When the aqueous cleavage of the Sc-O bond of Sc(OH)2(H2O)-OSi(OH)3 (a cluster model of a silicate of Sc) by HCl (3 further explicit waters, etchant at 1 mol/L, its parts already together, a path on which the metal first binds the new group) is calculated with PBE0-D3(BJ)/SMD//B3LYP-D4 (remark: this method missed its lab check; the metal has fewer neighbors than in many solids, so may react far more easily than its film; the metal may hold too few waters; ωB97M-V's barriers on metals are below measured ones; forms with a further bridge, which can be much lower, were left out), the Gibbs energy of activation at 25 °C taken as the largest increase from the reactants or any preceding minimum is 50.1 kJ mol⁻¹ and the log10 k (Eyring, per bond, k in s⁻¹, 25 °C, 1 M preassociated etchant) is 4.0. When the reaction in which water, assisted by HF, cleaves the B–F bond of [BF$_3$-F]⁻ in aqueous solution (3 further explicit waters, etchant at 1 mol/L, an alternative to the lowest path found, dissociative path) is calculated with ωB97M-V/SMD//B3LYP-D4 (remark: this method missed its lab check; rough, as a constrained structure stands in for a saddle), the Gibbs energy of activation at 25 °C taken as the largest increase from the reactants or any preceding minimum is 150.1 kJ mol⁻¹. When the attack of HF(aq) that breaks the Si–N bond of SiF$_3$-N(SiH$_3$)$_2$ (a cluster representing silicon nitride) (6 further explicit waters, etchant at 1 mol/L, an alternative to the lowest path found, associative path) is calculated with LC-ωPBE-D3(BJ)/SMD//B3LYP-D4 (remark: this method missed its lab check; rough, as a constrained structure stands in for a saddle; ωB97M-V's Si-N barriers are far below those from measured etch rates), the Gibbs energy of activation at 25 °C taken as the largest increase from the reactants or any preceding minimum is 34.2 kJ mol⁻¹. We ran r²SCAN-D4/SMD//B3LYP-D4 on the aqueous cleavage of the Si-O bond of Si-OH at a corner of the cube Si8O12, whose other corners bear H (a cluster model of SiO2) by H3PO4 (3 further explicit waters, etchant at 1 mol/L, an alternative to the lowest path found, associative path) (remark: this method missed its lab check) and found that its Gibbs energy of activation at 25 °C taken as the largest increase from the reactants or any preceding minimum is 72.0 kJ mol⁻¹.